Simulation summary

crystal & space group & functional & E$_{form}$ [eV per atom] \\
\hline
FeNiSi$_{2}$ & P4/mmm & PBEsol & -0.5 \\